| Crystal | Space group | Method | Result |
|---|---|---|---|
| Ni5Zn4 | I4/mmm | r2SCAN | zinc electric field gradient (V_zz) 2.54 ×10²¹ V/m²; η_Q(Zn) 0.86; abs(C_Q) for Zn 7.48 MHz; Zn NQR frequency ν_NQR (highest line) 2.03 MHz |
| monoclinic FeHBr₄ | Cc, no. 9 | r2SCAN+U+rVV10 | iron electric field gradient (V_zz) -7.28 ×10²¹ V/m²; η_Q(Fe) 0.81; hydrogen electric field gradient (V_zz) 0.56 ×10²¹ V/m²; η_Q(H) 0.07; abs(C_Q) for H 0.039 MHz; H NQR frequency ν_NQR (highest line) 0.030 MHz |
| tetragonal Ta₃Te₂ | I4/mmm, no. 139 | r2SCAN+rVV10 | tellurium electric field gradient (V_zz) 9.11 ×10²¹ V/m²; η_Q(Te) 0.00 |
| tetragonal C₂₄H₂₀N₄ | I4̄2m, no. 121 | r2SCAN+rVV10 | nitrogen electric field gradient (V_zz) -12.1 ×10²¹ V/m²; η_Q(N) 0.03; abs(C_Q) for N 5.99 MHz; N NQR frequency ν_NQR (highest line) 4.53 MHz |
| trigonal UCaNaBr₆ | P3̄1c, no. 163 | r2SCAN+U | sodium electric field gradient (V_zz) 0.038 ×10²¹ V/m²; η_Q(Na) 0.00; abs(C_Q) for Na 0.096 MHz; Na NQR frequency ν_NQR (highest line) 0.048 MHz; calcium electric field gradient (V_zz) 0.24 ×10²¹ V/m²; η_Q(Ca) 0.00 |
| rhombohedral Ga₂Cu₂Sc₂La | R3̄m, no. 166 | r2SCAN | lanthanum electric field gradient (V_zz) -4.00 ×10²¹ V/m²; η_Q(La) 0.00; abs(C_Q) for La 19.9 MHz; La NQR frequency ν_NQR (highest line) 4.27 MHz; scandium electric field gradient (V_zz) 2.08 ×10²¹ V/m²; η_Q(Sc) 0.00 |
| tetragonal Am₅NaSe₈ | I4̄, no. 82 | r2SCAN+rVV10 | sodium electric field gradient (V_zz) 0.54 ×10²¹ V/m²; η_Q(Na) 0.00; abs(C_Q) for Na 1.36 MHz; Na NQR frequency ν_NQR (highest line) 0.681 MHz |
| CuV2Te2O10 | P-1 | r2SCAN+U | copper electric field gradient (V_zz) 17.5 ×10²¹ V/m²; η_Q(Cu) 1; abs(C_Q) for Cu 92.8 MHz; Cu NQR frequency ν_NQR (highest line) 53.6 MHz; vanadium electric field gradient (V_zz) -4.50 ×10²¹ V/m²; η_Q(V) 0.44 |